Task: estimate the rev-vdW-DF2//r2SCAN+rVV10 result for the reaction [C2H3O2]* + Ru(acac)3 → acac* + [C2H3O2]Ru(acac)2 (Ru(acac)3 = tris(acetylacetonato)ruthenium) at a full inhibitor layer of acetic acid (bound by AcOH + NH2* → C2H3O2* + NH3; 4.3 per nm²) on amorphous Si3N4 with surface densities of 4.3 NH2 and 4.3 NH per nm² (surface cell area 1.16 nm²) (remark: not checked against measurements; crowded by its periodic images; from a constrained structure, not a true saddle; its edge-sharing tetrahedra may be unusually reactive; one patch of a glass that a learned potential made; the slab has a lower form).
Answer: barrier height measured from the adsorbed state 4.24 eV

Task: estimate the HSE06 on r2SCAN geometries result for an O atom (bonded to 1 In and 3 Zn; 3.42 Å from the defect) at interstitial H (charge -1; as a hydroxyl; nearest metals Zn at 2.4 Å, Zn at 2.4 Å, Zn at 2.5 Å, In at 2.7 Å and In at 3.0 Å) in amorphous indium-zinc oxide (1:1 In:Zn) (remark: such values missed their lab check; a learned potential made the glass; it may ionize in a larger cell; metals trap two of the electrons, and in HSE06 such forms are almost never as stable as charge +1; the sign means little, as η is near 1).
Answer: ¹⁷O NMR quadrupolar coupling parameter C_Q 0.99 MHz

Task: estimate the PBEsol ΔSCF on r2SCAN+rVV10 geometries result for a C atom (in C2H6Al; bonded to 3 H and Al; one of 2 alike) of reacted AlHMe2 (split into C2H6Al (on O) and H (on Si)) on amorphous SiO2 surface with OH at an areal density of 4.1 nm⁻² (areal coverage of 0.69 per square nanometer) (remark: its lab check passed, but had no case like this; one small patch, and a learned potential made the glass; the surface is metastable, as it has a lower form; other products may be lower).
Answer: E_B(C 1s) (adsorbate-free surface E_vac = 0, calibrated to one experimental line) 288.86 eV

Task: estimate the r2SCAN+rVV10 result for Ti4 cluster adsorbed on clean GaN(10-10) (most stable flat-lying geometry) (remark: the flat form isn't level).
Answer: d_min(Ti-Ti) in the cluster 2.63 Å, shortest adsorbate–N(surface) distance 1.83 Å, Q_Bader of the cluster 3.45 e, net Hirshfeld spin moment of the cluster 1.9 μ_B and adhesion energy of the cluster to the support, without cluster relaxation energy (positive = attractive) 13.43 eV

Task: estimate the r2SCAN with a full core hole result for an O atom (neighbours Zn at 1.96 Å (which has 4 O), Zn at 2.05 Å (4 O), In at 2.07 Å (5 O), Zn at 2.36 Å (5 O), Zn at 2.44 Å (5 O)) in amorphous indium-zinc oxide (1:3 In:Zn) (pristine structure from quench run 2, 1 eV line broadening, absolute energy scale set by the measured peak of ZnO) (remark: not checked against measurements; a learned potential made the glass).
Answer: O K-edge absorption intensity at the top of peak 1 of 2 (as a cross section) 0.92 Mb and peak absorption cross section at the oxygen K edge (2nd peak out of 2) 0.40 Mb

Q: What does PBEsol ΔSCF on r2SCAN+rVV10 geometries give for a surface Si atom (bonded to 3 Si, and to C of the adsorbate; 0.3 Å below the adsorbate-free surface's top heavy atom) beside intact adsorbed acetylacetone (enol) on bare Si(100), with buckled dimers (p(2×2)) (coverage 0.85 per nm²) (remark: at best metastable, as a reacted form is lower)?
A: The E_B(Si 2p3/2) (adsorbate-free surface E_vac = 0, calibrated to one experimental line) is 104.35 eV and the Si 2p3/2 CLS relative to the substrate component is 0.01 eV.

Q: What does r2SCAN+rVV10 give for (ethylcyclopentadienyl)(pyrrolyl)ruthenium adsorbed on AlN(0001), with NH2 on three in four of the top Al atoms and NH3 on the rest (1.00 nm² cell) (remark: not checked against measurements; the polar slab has an unscreened field)?
A: The molecular adsorption energy (negative if bound) is -0.80 eV.

Q: What does RPBE ΔSCF on r2SCAN+rVV10 geometries give for a C atom (in C10H10Co2O4; bonded to O and 2 Co, and to Ir of the surface) of reacted dicobalt hexacarbonyl tert-butylacetylene (split into C10H10Co2O4 (on Ir), CO (on Ir and O) and CO2 (with O from the slab, with no bond to the surface)) on (2×2)-O_fcc/Ir(111) at θ_O = 0.25 (areal coverage of 0.98 per square nanometer) (remark: its lab check passed, but had no case like this; other products may be lower)?
A: The C 1s binding energy (referenced to the Fermi level, calibrated to one measured line) is 285.36 eV.

Task: estimate the transition-state theory with Eckart tunneling on r2SCAN-D4//ωB97X-D3(BJ) result for the gas-phase reaction Hf(MeCp)2(CH3)2 + cyclo[CH2SiH2CH2SiH2] → Hf(CH2SiH2CH2SiH2CH3)(MeCp)2(CH3) (second reactant: a molecular model of a carbosilane ring of two Si; surface modeled: a low-k organosilicate) (remark: not checked against measurements; another of the model's groups binds in the highest saddle, which may lie too low).
Answer: log10(k_∞/cm³ molecule⁻¹ s⁻¹) at 100 °C -40.2, log10(k_∞/cm³ molecule⁻¹ s⁻¹) at 200 °C -35.4, log10(k_∞/cm³ molecule⁻¹ s⁻¹) at 300 °C -32.3 and log10(k_∞/cm³ molecule⁻¹ s⁻¹) at 400 °C -30.0

Q: What does r2SCAN give for the (Cu_Zn + In_Zn) complex in wurtzite zinc oxide (q = 0)?
A: The Bader charge of one O atom 1.2 Å from the defect center is -1.24 e, the Bader charge of one O atom 2.0 Å from the defect center is -1.27 e, the ⟨q_Bader⟩ over 2 O atoms at 2.9 Å from the defect centre is -1.27 e, the ⟨q_Bader⟩ over 2 Zn atoms at 2.9 Å from the defect centre is 1.26 e, the ⟨q_Bader⟩ over 2 O atoms at 3.0 Å from the defect centre is -1.24 e and the Bader charge of one O atom 3.7 Å from the defect center is -1.28 e.

Task: estimate the LAK on r2SCAN geometries result for a Zn atom (bonded to 4 O; 3.33 Å from the defect) at interstitial H (charge -1; as a hydroxyl; nearest metals Ga at 2.4 Å, Zn at 2.6 Å, In at 2.8 Å, Ga at 3.1 Å and Zn at 3.3 Å) in glassy InGaZnO4 (remark: such values missed their lab check; a learned potential made the glass; metals trap two of the electrons, and in HSE06 such forms are almost never as stable as charge +1; includes a lasting rearrangement of the glass).
Answer: QCC C_Q for Zn-67 28.3 MHz

Task: estimate the transition-state theory on r2SCAN+rVV10 result for HfCl4 adsorbed on a full inhibitor layer of butanethiol (bound by BuSH → C4H9S* + H*; 5.1 per nm²), less one molecule per cell, on bare C54 TiSi2(001) surface (lateral cell area 1.57 nm², under 10 Pa of gas) (remark: not checked against measurements; it binds more strongly between the inhibitors; rates may be too high at low temperature; the slab has a lower form; with estimated vibrations).
Answer: log10 of the equilibrium fractional coverage by the intact molecule at 250 °C, ignoring reactions -8.6

Q: What does HSE06 ΔSCF give for an Al atom (bonded to 5 O at 1.76 to 1.95 Å; 5.0 Å into the amorphous Al2O3 from the interface) in a stack of orthorhombic-phase (100) HfO2 on top of a-Al2O3 (remark: atoms' shifts narrowly missed their lab check; one small model of the interface; the frozen core made Al's shifts 12% off in test molecules)?
A: The Al 2p XPS peak shift towards higher binding energy from the average position inside the amorphous Al2O3 is -0.07 eV.

Q: What does r2SCAN+rVV10 give for the reaction Ti-O + NH3 → Ti-NH2 + H-O of one molecule with one Ti-O bond in TiO2 with an amorphous structure (at the saddle point of the reaction at a single typical 2.02 Å bond, target Ti 6-fold coordinated by O, leaving O 3-fold by Ti at 109° and 129° to the bond) (remark: a learned potential made the glass; other bonds change too; the attacked bond doesn't fully break)?
A: The Ti···O separation of the attacked centre and the leaving atom is 3.09 Å, the interatomic distance from the attacked Ti center to the N of the reacting molecule is 2.04 Å, the internuclear distance r from the transferred H to the N of the attacking molecule is 1.42 Å and the distance between the leaving O and the transferred H is 1.06 Å.

Task: estimate the PBEsol on rescaled r2SCAN geometries result for the P–vacancy complex in tungsten (space group Im-3m) (P in 14-fold W coordination) (remark: not checked against measurements).
Answer: ZPE-uncorrected E_bind(P_i–vacancy) with attraction taken as positive 7.98 eV and P–vacancy binding energy (relative to interstitial P, positive for attraction, with r2SCAN ZPE correction) 8.05 eV

Q: What does ωB97M-V without VV10//ωB97X-D3(BJ) give for gaseous ZnH(vinyl) (name: hydrido(vinyl)zinc)?
A: The total dipole moment is 0.39 D.

Task: estimate the rev-vdW-DF2 result for the reaction Rh(Cp)* + O* → Rh(cyclo[CCHCHCHCH])* + OH* on Rh(111).
Answer: breaking C-H bond distance at the TS 1.40 Å, TS H···O distance (bond formation) 1.23 Å, transition-state imaginary-mode wavenumber with immobile slab atoms, sign dropped 1432 cm-1, net QTAIM charge on the adsorbate in the transition state -0.46 e and zero-point energy contribution to the forward activation barrier -0.19 eV

Task: estimate the PBEsol on r2SCAN geometries result for Sc_B at the (111) CTB in boron nitride (space group F-43m) (twinned by rotation, not reflection, net charge 0) (remark: not checked against measurements).
Answer: segregation energy at the site closest to the fault plane (negative = bound) -0.100 eV and E_seg at the most stable site near the fault, negative for binding -0.538 eV

Q: What does r2SCAN with HSE06 band edges give for the Ru_C defect in diamond (carbon) (Δμ_i = 0 for all elements, relative to the elemental phases) (remark: not converged with the cell's size; not checked against measurements)?
A: The defect formation energy at mid-gap is 9.09 eV and the preferred defect charge q with the electron chemical potential at mid-gap is 0.00 e.

Q: What does r2SCAN+rVV10 give for the reaction Si-CH3 + NH3 → Si-NH2 + CH4 of one molecule with one Si-CH3 bond in organosilicate glass (SiCOH) with one methyl group to three Si (modelled as Si30C10O55H30) (at one 1.83 Å bond picked as typical, with the attacked Si bonded to 3 O and 1 C, and the leaving C to 3 H and 1 Si at angles of 108°, 112° and 113° to the bond, with the molecule beside it, before it reacts) (remark: the glass is a bond-switching model)?
A: The Si···C separation of the attacked centre and the leaving atom is 1.83 Å, the interatomic distance from the attacked Si center to the N of the reacting molecule is 3.55 Å, the internuclear distance r from the transferred H to the N of the attacking molecule is 1.02 Å and the distance between the leaving C and the transferred H is 4.24 Å.

Task: estimate the ωB97X-D3(BJ) result for gaseous AsH2(tBu)⁺ (doublet, cation of: (tert-butyl)arsine).
Answer: center–ligand internuclear distance R(As–H) 1.504 Å, center–ligand internuclear distance R(As–C) 1.974 Å, θ(C–As–H) 112 ° and θ(H–As–H) 105 °

Task: estimate the HSE06 band edges on the r2SCAN+rVV10 line-up result for a polar o-phase (Pca21) ZrO2 (111) layer between two grounded Mo (111) contacts (6-cation-layer film, bcc-Mo strained to the film lattice, abrupt monodomain model, polarization referenced to the cubic fluorite phase) (remark: this method missed its lab check; the electrode is strained by up to 6.8%).
Answer: φ_Bn at the interface where P points from the electrode into the film 1.16 eV, electron SBH at the interface on the head side of the polarization vector 1.52 eV, hole Schottky barrier height with polarization pointing away from the interface 4.38 eV and φ_Bp at the interface where P points from the film into the electrode 4.03 eV

Q: What does PBEsol on rescaled r2SCAN geometries give for the bound B–vacancy pair, with the vacancy on the Ru site, in ruthenium aluminide (space group Pm-3m) (B next to 7 Ru and 1 Al, one Al atom moved from its own site to a site of Ru, including the vacancy's formation, B taken from α-rhombohedral B, removed Ru referred to the pure element) (remark: not checked against measurements)?
A: The energy of solution ΔE_sol (ZPE not included) is 1.78 eV.

Task: estimate the ωB97M-V//ωB97X-D3(BJ) result for the gas-phase dissociative ionization e⁻ + Ru(Me-amd) → Ru⁺ + Me-amd + 2 e⁻ (Me-amd: N,N'-dimethylacetamidinato) (remark: not checked against measurements; a ground state's spin is unsure; an atom's spin-orbit lowering may be too small).
Answer: thermochemical reaction threshold ΔE(0 K) 9.85 eV

Q: What does r2SCAN + spin-orbit coupling give for C15 Rh2La (space group Fd-3m) (relaxed using the r2SCAN functional)?
A: The ballistic-limit conductance per cross-sectional area, current crossing the (001) plane is 0.431 ×10¹⁵ S/m², the ballistic-limit conductance per cross-sectional area, current crossing the (110) plane is 0.407 ×10¹⁵ S/m² and the ballistic-limit conductance per cross-sectional area, current crossing the (111) plane is 0.403 ×10¹⁵ S/m².

Q: What does HSE06 give for Heusler Pd2ZrAl (space group Fm-3m) (r2SCAN structure) (remark: the lattice has imaginary phonons at 295 K in one or more functionals)?
A: The ⟨v_F⟩ is 5.62 ×10⁵ m/s.

Task: estimate the harmonic transition-state theory on rev-vdW-DF2 result for the reaction CHNH* → CNH* + H* on Mo(111) (remark: this method missed its lab check on barriers).
Answer: log10(k_f/s⁻¹) at 200 °C 10.6, log10(k_f/s⁻¹) at 300 °C 11.0, log10(k_f/s⁻¹) at 400 °C 11.4 and log10 of the reverse rate constant in s⁻¹ at 300 °C, per site at unit coverages 6.5

Task: estimate the binary-encounter-Bethe (BEB) theory on Hartree-Fock orbitals with an ωB97M-V threshold result for gaseous NbEtF4 (name: ethyltetrafluoroniobium) (remark: not checked against measurements; Hartree-Fock's electronic state may differ from DFT's).
Answer: total electron-impact ionization cross section at 12 eV 0.121 Å², total electron-impact ionization cross section at 15 eV 0.440 Å², total electron-impact ionization cross section at 20 eV 1.91 Å², total electron-impact ionization cross section at 30 eV 5.74 Å², total electron-impact ionization cross section at 50 eV 9.70 Å² and total electron-impact ionization cross section at 70 eV 11.3 Å²

Q: What does B3LYP-D4/C-PCM give for the third intermediate in the aqueous cleavage of the Si-O bond of Si(OSiH3)F2-OSiH3 (a cluster model of SiO2) by HO2⁻ (keeping its O-O bond) (3 further explicit waters, etchant at 1 mol/L, associative path; at this point: adduct)?
A: The length of the Si–O bond to the leaving group is 2.006 Å.

Task: estimate the RPBE//r2SCAN+rVV10 result for Cl-covered Pd(110) at a coverage of 18.7 Cl atoms/nm², starting from the clean surface (0.86 nm² supercell) (remark: a rebuilt layer, which a real surface needn't reach; its electronic state is in doubt; r2SCAN+rVV10 missed its lab check on level shifts; r2SCAN+rVV10's magnetism here may be an artefact).
Answer: electronic work function 5.66 eV and modification-induced work function change, ΔΦ 1.11 eV

Q: What does r2SCAN+rVV10 give for the reaction H(g) → H(surface) on initially bare Al(110), after adsorbing 6.7 H per nm² (0.90 nm² cell) (remark: this method missed its lab check; a rebuilt layer, which a real surface needn't reach)?
A: The coverage-averaged reaction energy, 0 → this coverage is -2.37 eV.

Task: estimate the r2SCAN+rVV10 result for polar orthorhombic (Pca21) Hf0.5Zr0.5O2 with Sb on 6.25% of the cation sites and compensating vacancies on 1.56% of the O sites (zero stress, one Hf15Zr15Sb2O63 special quasirandom structure (SQS)).
Answer: effective coordination number of O 3.4 and mean O bond length 2.137 Å